Simulation summary

Within r²SCAN-L, Sr2P2S6 [P21/c] (element: P) is found to have a mean ³¹P NMR shielding constant of 189 ppm and a spread of ³¹P isotropic shieldings across sites of 0 ppm.